Computed values

compound & space group & case & functional & remark & result \\
\hline
baddeleyite-type hafnium dioxide & - & osmium dopant on a hafnium site (Os$_\text{Hf}$), charge +3, spin 1/2, about C1 symmetry, nucleus: O with 1 Os at 1.84 Å and 2 Hf at 2.31 Å, 1.84 Å from the atom with the most spin & r2SCAN on HSE06 geometries & in a test radical the isotropic part was over 25% off the all-electron value & ¹⁷O A$_{iso}$ -11.0 MHz; electron–nuclear dipolar coupling constant T for ¹⁷O (A∥ = A$_{iso}$ + 2T) -16.7 MHz \\
alpha-Al2O3 & R-3c & Cl on O's site next to N on O's site, charge +1, spin 1/2, about C1 symmetry, nucleus: O with 4 Al at 1.86 to 2.00 Å, 2.64 Å from the atom with the most spin & DD-PBE0 on HSE06 geometries & - & ¹⁷O A$_{iso}$ -16.1 MHz; electron–nuclear dipolar coupling constant T for ¹⁷O (A∥ = A$_{iso}$ + 2T) -6.41 MHz; ¹⁷O quadrupole coupling constant 2.30 MHz; spin density integrated over the atom's Voronoi cell 0.036 electrons \\
monoclinic zirconium oxide & - & nickel dopant on a zirconium site (Ni$_\text{Zr}$), charge -2, spin 1, about C1 symmetry, nucleus: O with 2 Zr at 2.01 to 2.09 Å and 1 Ni at 2.11 Å, 2.11 Å from the atom with the most spin & PBEsol on HSE06 geometries & - & ¹⁷O A$_{iso}$ -22.2 MHz; electron–nuclear dipolar coupling constant T for ¹⁷O (A∥ = A$_{iso}$ + 2T) -5.17 MHz; ¹⁷O quadrupole coupling constant -2.27 MHz; spin density integrated over the atom's Voronoi cell 0.059 electrons \\